Computed values

compound & space group & case & theory & remark & result \\
\hline
cubic Si & Fd-3m, #227 & perfect 60° dislocation with an interstitial Fe at its core,, Burgers vector 1/2⟨110⟩, line along ⟨110⟩, glide plane (111), core structure: glide set, with a 5/7 ring and its core atoms paired along the line, one defect per 15.4 Å of line & DFT (r2SCAN) & this method missed its lab check; an electronic state is unsure & binding energy to the dislocation (positive = attractive) at a Fermi level 0.21 eV above the VBM 0.30 eV; binding energy to the dislocation (positive = attractive) at a Fermi level 0.34 eV above the VBM 0.30 eV \\
GaN & P63mc & P on N's site at the threading edge (a-type) dislocation, Burgers vector 1/3⟨11-20⟩, line along [0001], glide plane (1-100), core structure: 5/7 ring, one defect per 10.4 Å of line & DFT (r2SCAN) & this method missed its lab check in Si & binding energy to the dislocation (positive = attractive) at a Fermi level 1.14 eV above the VBM 2.91 eV; binding energy to the dislocation (positive = attractive) at a Fermi level 1.99 eV above the VBM 2.86 eV \\
cubic Rh & Fm-3m, #225 & chlorine interstitial at the 60-degree dislocation with a 1/2⟨110⟩ Burgers vector, Burgers vector 1/2⟨110⟩, line along ⟨110⟩, glide plane (111), one defect per 8.0 Å of line & RPBE on PBEsol geometries & the same calculation in r2SCAN missed its lab check in other metals & binding energy to the dislocation (positive = attractive) 2.64 eV \\
cubic W & Im-3m, #229 & Al_W at the 71° mixed 1/2⟨111⟩ dislocation, Burgers vector 1/2⟨111⟩, line along ⟨111⟩, glide plane (110), one defect per 8.2 Å of line & DFT (PBEsol) & the same calculation in r2SCAN missed its lab check & binding energy to the dislocation (positive = attractive) 0.65 eV \\
hexagonal SiC & P63mc, #186 & substitutional O on the C site at the Si core of the basal 90° Shockley partial dislocation, 4H polytype, Burgers vector 1/3⟨1-100⟩, line along ⟨11-20⟩, glide plane (0001), core structure: glide set, with the double-period reconstruction, one defect per 12.3 Å of line & HSE06 on r2SCAN geometries & the same calculation in r2SCAN missed its lab check in Si & binding energy to the dislocation (positive = attractive) at a Fermi level 0.6 eV above the VBM 0.84 eV; binding energy to the dislocation (positive = attractive) at a Fermi level 2.91 eV above the VBM 2.17 eV \\
GaAs & F-43m & interstitial Ni at the As core of the 30° Shockley partial, Burgers vector 1/6⟨112⟩, line along ⟨110⟩, glide plane (111), core structure: glide set, with its core atoms paired along the line, one defect per 16.0 Å of line & DFT (r2SCAN) & this method missed its lab check in Si; includes the potential of a charged line, which depends on the cell & binding energy to the dislocation (positive = attractive) for a mid-gap Fermi level, charge state -1 at the core and 0 in the bulk 0.90 eV \\
cubic Ge & Fd-3m, #227 & Cu interstitial at the 30° Shockley partial dislocation, Burgers vector 1/6⟨112⟩, line along ⟨110⟩, glide plane (111), core structure: glide set, with its core atoms paired along the line, one defect per 16.1 Å of line & HSE06 on r2SCAN geometries & the same calculation in r2SCAN missed its lab check in Si; an electronic state is unsure & binding energy to the dislocation (positive = attractive) at a Fermi level 0.11 eV above the VBM 0.40 eV; binding energy to the dislocation (positive = attractive) at a Fermi level 0.61 eV above the VBM 0.99 eV \\
Mo & Im-3m & Mn on Mo's site at the 1/2⟨111⟩ 71° mixed dislocation, Burgers vector 1/2⟨111⟩, line along ⟨111⟩, glide plane (110), one defect per 8.1 Å of line & r2SCAN on PBEsol geometries & this method missed its lab check in other metals; relaxed with another moment than this method's & binding energy to the dislocation (positive = attractive) 0.58 eV \\
cubic Cu & Fm-3m, #225 & cobalt replacing copper at the pure edge (1/2)⟨110⟩ dislocation, Burgers vector 1/2⟨110⟩, line along ⟨112⟩, glide plane (111), one defect per 8.7 Å of line & RPBE on PBEsol geometries & the same calculation in r2SCAN missed its lab check; only the best place tried, as it's hardly bound or is repelled & binding energy to the dislocation (positive = attractive) -0.04 eV \\
hexagonal Ru & P63/mmc, #194 & niobium on the ruthenium site at the prism-plane a-type edge dislocation, Burgers vector 1/3⟨11-20⟩, line along [0001], glide plane (1-100), one defect per 8.5 Å of line & r2SCAN on PBEsol geometries & this method missed its lab check in other metals & binding energy to the dislocation (positive = attractive) 1.23 eV \\
cubic Ir & Fm-3m, #225 & boron interstitial at an edge dislocation with Burgers vector b = 1/2⟨110⟩, Burgers vector 1/2⟨110⟩, line along ⟨112⟩, glide plane (111), one defect per 9.4 Å of line & RPBE on PBEsol geometries & the same calculation in r2SCAN missed its lab check in other metals & binding energy to the dislocation (positive = attractive) 1.51 eV \\